First-principles data

m-HfO2, Sc_Hf-Nb_Hf, lowest-energy configuration for each charge state
functional: HSEsol
remark: not checked against measurements
lowest principal value of the force dipole tensor at defect charge q = 0 (positive when it dilates the crystal): -7.2 eV
intermediate eigenvalue of the elastic dipole tensor in charge state 0 (positive for lattice expansion): -4.7 eV
largest principal value of the elastic dipole tensor in charge state 0 (positive for lattice expansion): -3.7 eV